Computed values

Calculations on Cd₄ZnSe₅ [R3m, No. 160] with r2SCAN+rVV10 and r2SCAN yield a frequency of the most intense IR-active phonon of 173 cm⁻¹, an intensity of the strongest IR band of 525 km/mol, a sum of infrared (IR) band intensities of 1630 km/mol and a highest LO frequency of the IR-active modes of 232 cm⁻¹.
With r2SCAN, we obtain for monoclinic lanthanum tantalate [P2₁/c, No. 14] a frequency of the most intense IR-active phonon of 297 cm⁻¹, an intensity of the strongest IR band of 960 km/mol, a sum of infrared (IR) band intensities of 8709 km/mol and a highest LO frequency of the IR-active modes of 839 cm⁻¹.
Calculations on Na2La2Ti3O10 [I4/mmm] with r2SCAN yield a frequency of the most intense IR-active phonon of 62 cm⁻¹, an intensity of the strongest IR band of 4276 km/mol, a sum of infrared (IR) band intensities of 22543 km/mol and a highest LO frequency of the IR-active modes of 922 cm⁻¹.
Calculations on y-yttrium pyrosilicate with r2SCAN yield a frequency of the most intense IR-active phonon of 956 cm⁻¹, an intensity of the strongest IR band of 1340 km/mol, a sum of infrared (IR) band intensities of 8731 km/mol and a highest LO frequency of the IR-active modes of 1106 cm⁻¹.
Calculations on perovskite YRuO₃ with PBEsol+U yield a frequency of the most intense IR-active phonon of 582 cm⁻¹, an intensity of the strongest IR band of 769 km/mol, a sum of infrared (IR) band intensities of 3745 km/mol and a highest LO frequency of the IR-active modes of 676 cm⁻¹.
With r2SCAN+U and HSE06, we obtain for Cs₂MnF₅ [P4/mmm, No. 123] a frequency of the most intense IR-active phonon of 555 cm⁻¹, an intensity of the strongest IR band of 714 km/mol, a sum of infrared (IR) band intensities of 1512 km/mol and a highest LO frequency of the IR-active modes of 600 cm⁻¹.
Calculations on CaAl₂Se₄ [Cccm, No. 66] with r2SCAN+rVV10 and r2SCAN yield a frequency of the most intense IR-active phonon of 325 cm⁻¹, an intensity of the strongest IR band of 653 km/mol, a sum of infrared (IR) band intensities of 2470 km/mol and a highest LO frequency of the IR-active modes of 418 cm⁻¹.
Calculations on scandium vanadate (ScVO₄) [P2/c, No. 13] with r2SCAN yield a frequency of the most intense IR-active phonon of 734 cm⁻¹, an intensity of the strongest IR band of 1525 km/mol, a sum of infrared (IR) band intensities of 8585 km/mol and a highest LO frequency of the IR-active modes of 913 cm⁻¹.
With r2SCAN, we obtain for PtGeSe [Pca2₁, No. 29] a frequency of the most intense IR-active phonon of 260 cm⁻¹, an intensity of the strongest IR band of 160 km/mol, a sum of infrared (IR) band intensities of 690 km/mol and a highest LO frequency of the IR-active modes of 276 cm⁻¹.
Calculations on beta-silicon nitride [P6₃/m, No. 176] with r2SCAN yield a frequency of the most intense IR-active phonon of 894 cm⁻¹, an intensity of the strongest IR band of 4867 km/mol, a sum of infrared (IR) band intensities of 9218 km/mol and a highest LO frequency of the IR-active modes of 1144 cm⁻¹.
Calculations on Cs₂PdI₂Cl₄ [I4/mmm, No. 139] with r2SCAN+rVV10 and r2SCAN yield a frequency of the most intense IR-active phonon of 70 cm⁻¹, an intensity of the strongest IR band of 591 km/mol, a sum of infrared (IR) band intensities of 1044 km/mol and a highest LO frequency of the IR-active modes of 346 cm⁻¹.
Calculations on PbSe2 [Pa-3] with r2SCAN+rVV10 and r2SCAN yield a frequency of the most intense IR-active phonon of 91 cm⁻¹, an intensity of the strongest IR band of 452 km/mol, a sum of infrared (IR) band intensities of 533 km/mol and a highest LO frequency of the IR-active modes of 129 cm⁻¹.
With r2SCAN, we obtain for Sr₂MgS₃ [Pnma, No. 62] a frequency of the most intense IR-active phonon of 337 cm⁻¹, an intensity of the strongest IR band of 335 km/mol, a sum of infrared (IR) band intensities of 2209 km/mol and a highest LO frequency of the IR-active modes of 405 cm⁻¹.
Calculations on BaVF₆ [P1̄, No. 2] with r2SCAN+U and HSE06 yield a frequency of the most intense IR-active phonon of 591 cm⁻¹, an intensity of the strongest IR band of 824 km/mol, a sum of infrared (IR) band intensities of 2971 km/mol and a highest LO frequency of the IR-active modes of 716 cm⁻¹.
With r2SCAN+U and HSE06, we obtain for Ba4Mn3HfO12 [R-3m] a frequency of the most intense IR-active phonon of 552 cm⁻¹, an intensity of the strongest IR band of 4188 km/mol, a sum of infrared (IR) band intensities of 21304 km/mol and a highest LO frequency of the IR-active modes of 745 cm⁻¹.
With r2SCAN, we obtain for K₃SbO₃ [P2₁3, No. 198] a frequency of the most intense IR-active phonon of 613 cm⁻¹, an intensity of the strongest IR band of 934 km/mol, a sum of infrared (IR) band intensities of 2272 km/mol and a highest LO frequency of the IR-active modes of 683 cm⁻¹.
Calculations on beta-lithium gallium oxide with r2SCAN yield a frequency of the most intense IR-active phonon of 522 cm⁻¹, an intensity of the strongest IR band of 388 km/mol, a sum of infrared (IR) band intensities of 2051 km/mol and a highest LO frequency of the IR-active modes of 777 cm⁻¹.
With r2SCAN, we obtain for ZrGe₂O₆ [C2/c, No. 15] a frequency of the most intense IR-active phonon of 674 cm⁻¹, an intensity of the strongest IR band of 1476 km/mol, a sum of infrared (IR) band intensities of 7785 km/mol and a highest LO frequency of the IR-active modes of 990 cm⁻¹.
With r2SCAN, we obtain for Ba4Hf3TiO12 [Amm2] a frequency of the most intense IR-active phonon of 187 cm⁻¹, an intensity of the strongest IR band of 4825 km/mol, a sum of infrared (IR) band intensities of 24646 km/mol and a highest LO frequency of the IR-active modes of 728 cm⁻¹.
Calculations on Ba₄TeS₃ [Cmmm, No. 65] with r2SCAN+rVV10 and r2SCAN yield a frequency of the most intense IR-active phonon of 141 cm⁻¹, an intensity of the strongest IR band of 649 km/mol, a sum of infrared (IR) band intensities of 2585 km/mol and a highest LO frequency of the IR-active modes of 238 cm⁻¹.
Calculations on LaAg₂BiO₂S₂ [P4mm, No. 99] with r2SCAN yield a frequency of the most intense IR-active phonon of 269 cm⁻¹, an intensity of the strongest IR band of 2537 km/mol, a sum of infrared (IR) band intensities of 6753 km/mol and a highest LO frequency of the IR-active modes of 516 cm⁻¹.
With r2SCAN, we obtain for RhAsTe [P213] a frequency of the most intense IR-active phonon of 245 cm⁻¹, an intensity of the strongest IR band of 685 km/mol, a sum of infrared (IR) band intensities of 840 km/mol and a highest LO frequency of the IR-active modes of 264 cm⁻¹.
With r2SCAN, we obtain for LaBiO₃ [R3c, No. 161] a frequency of the most intense IR-active phonon of 214 cm⁻¹, an intensity of the strongest IR band of 1316 km/mol, a sum of infrared (IR) band intensities of 5316 km/mol and a highest LO frequency of the IR-active modes of 548 cm⁻¹.
Calculations on gallium orthoarsenate (GaAsO₄) [C222₁, No. 20] with r2SCAN yield a frequency of the most intense IR-active phonon of 855 cm⁻¹, an intensity of the strongest IR band of 738 km/mol, a sum of infrared (IR) band intensities of 3236 km/mol and a highest LO frequency of the IR-active modes of 967 cm⁻¹.
Calculations on Ba₂Cd₂As₃ [C2/m, No. 12] with r2SCAN+rVV10 and r2SCAN yield a frequency of the most intense IR-active phonon of 154 cm⁻¹, an intensity of the strongest IR band of 368 km/mol, a sum of infrared (IR) band intensities of 1628 km/mol and a highest LO frequency of the IR-active modes of 192 cm⁻¹.
With r2SCAN, we obtain for CaReO₄Cl·2H₂O [Cmcm, No. 63] a frequency of the most intense IR-active phonon of 3387 cm⁻¹, an intensity of the strongest IR band of 1794 km/mol, a sum of infrared (IR) band intensities of 9029 km/mol and a highest LO frequency of the IR-active modes of 3498 cm⁻¹.
Calculations on TaVO₅ [P2₁/c, No. 14] with r2SCAN yield a frequency of the most intense IR-active phonon of 728 cm⁻¹, an intensity of the strongest IR band of 2446 km/mol, a sum of infrared (IR) band intensities of 16739 km/mol and a highest LO frequency of the IR-active modes of 1070 cm⁻¹.
With r2SCAN+rVV10 and r2SCAN, we obtain for Sr2CaSe3 [Immm] a frequency of the most intense IR-active phonon of 163 cm⁻¹, an intensity of the strongest IR band of 378 km/mol, a sum of infrared (IR) band intensities of 1379 km/mol and a highest LO frequency of the IR-active modes of 236 cm⁻¹.
Calculations on Hf₂(CN₂)N₂ [P3̄m1, No. 164] with r2SCAN yield a frequency of the most intense IR-active phonon of 2112 cm⁻¹, an intensity of the strongest IR band of 6315 km/mol, a sum of infrared (IR) band intensities of 13170 km/mol and a highest LO frequency of the IR-active modes of 2237 cm⁻¹.
With r2SCAN+rVV10 and r2SCAN, we obtain for CsSbS2 [P21/c] a frequency of the most intense IR-active phonon of 166 cm⁻¹, an intensity of the strongest IR band of 273 km/mol, a sum of infrared (IR) band intensities of 1422 km/mol and a highest LO frequency of the IR-active modes of 374 cm⁻¹.
With r2SCAN, we obtain for rock-salt LiCl [Fm-3m] a frequency of the most intense IR-active phonon of 192 cm⁻¹, an intensity of the strongest IR band of 692 km/mol, a sum of infrared (IR) band intensities of 692 km/mol and a highest LO frequency of the IR-active modes of 400 cm⁻¹. Measurements on it find a zone-centre LO phonon of 398 cm⁻¹ (NaCl type, infrared reflectivity oscillator fit).
Calculations on AgZrF6 [P-1] with r2SCAN and HSE06 yield a frequency of the most intense IR-active phonon of 453 cm⁻¹, an intensity of the strongest IR band of 967 km/mol, a sum of infrared (IR) band intensities of 3267 km/mol and a highest LO frequency of the IR-active modes of 646 cm⁻¹.